{"compound": "reaction Co(EtCp)* → Co* + (EtCp)* on Co/Si-terminated CoSi2(110)", "method": "rev-vdW-DF2", "d(Co–C) at the transition state for the bond being cleaved [Å]": 2.79, "magnitude of the TS imaginary frequency with the slab atoms held fixed [cm^-1]": 23, "Q_ads^TS (Bader, net) [e]": -0.43, "ZPE correction to Ea,fwd [eV]": -0.08}